Task: estimate the B3LYP result for a Ta atom occupying a Ba lattice site in rhombohedral Ba₂LaRuO₆ (R3̄) (1 out of 6).
Answer: net spin moment of the cell 6 μB and largest spin moment on one atom 1.596 μB

Q: What does PBEsol give for a Gd atom occupying a Sc lattice site in thortveitite-type scandium disilicate (1 out of 8)?
A: The net spin moment of the cell is 7 μB and the largest spin moment on one atom is 6.846 μB.

Task: estimate the HSE06 result for a neutral Cd vacancy defect (6-fold site) in monoclinic CdZnSiO₄ (Cm) (28-atom simulation cell) (remark: doubtful).
Answer: net spin moment of the cell 2 μB

Task: estimate the r2SCAN0 result for a Sn atom occupying a Sb lattice site (site 4 of 5) in orthorhombic Ga₃Al₃PSb₅ (Pmm2) (1 out of 10) (remark: doubtful).
Answer: net spin moment of the cell 0.498 μB and largest spin moment on one atom 0.132 μB

Q: What does LDA give for a W atom occupying a Ge lattice site in chalcopyrite cadmium germanium arsenide (1 out of 8) (remark: doubtful: the moment doesn't fit the electron count, so bands are partly filled on this k-mesh)?
A: The net spin moment of the cell is 1.185 μB and the largest spin moment on one atom is 0.635 μB.

Q: What does vdW-DF2 give for a neutral Na vacancy defect (site 2 of 2) in monoclinic Na₂BiInSe₄ (P2/m) (32-atom simulation cell) (remark: doubtful)?
A: The net spin moment of the cell is 0.409 μB and the largest spin moment on one atom is 0.024 μB.

Q: What does PBEsol give for a neutral Sn vacancy defect (site 2 of 2) in monoclinic MgZnSn₃O₈ (Cm) (26-atom simulation cell)?
A: The net spin moment of the cell is 4 μB and the largest spin moment on one atom is 0.764 μB.

Task: estimate the optB86b-vdW result for a C atom occupying an O lattice site (site 1 of 2) in trigonal magnesium orthosilicate (P3̄m1) (1 out of 24).
Answer: net spin moment of the cell 2 μB and largest spin moment on one atom 0.783 μB

Task: estimate the r²SCAN result for a neutral Si-on-Br antisite in a sheet of Ac2SiBr2 (35-atom cell) (remark: doubtful: the moment doesn't fit the electron count, so bands are partly filled on this k-mesh).
Answer: net spin moment of the cell 1.5 μB and largest spin moment on one atom 0.044 μB

Q: What does LAK give for a P atom occupying a S lattice site (next to 3 Sn) in monoclinic HfSnS₂Se₂ (C2/m) (1 out of 8) (remark: doubtful)?
A: The net spin moment of the cell is 1 μB and the largest spin moment on one atom is 0.217 μB.

Q: What does PBEsol give for a neutral Sc vacancy defect in monoclinic BaScAsO₅ (C2/c) (32-atom simulation cell)?
A: The net spin moment of the cell is 3 μB and the largest spin moment on one atom is 0.809 μB.

Task: estimate the PBEsol result for a neutral In vacancy defect (site 1 of 2) in monoclinic CsTlIn₂I₄ (P2/m) (32-atom simulation cell) (remark: doubtful).
Answer: net spin moment of the cell 0.942 μB